DFT results

Formula; Case; Functional; Remark; Energy of the adsorbed products relative to the separated reactants [eV]
bare molybdenum(110); reaction SiMe3(NHSiMe3) → SiMe3* + NHSiMe3* (SiMe3(NHSiMe3) = hexamethyldisilazane), 1.12 nm² cell; RPBE//r2SCAN+rVV10; not checked against measurements; -0.07
bare ruthenium(0001); reaction thiophene → C4H3S* + H* (by C-H scission), 1.01 nm² cell; rev-vdW-DF2//r2SCAN+rVV10; not checked against measurements; -2.39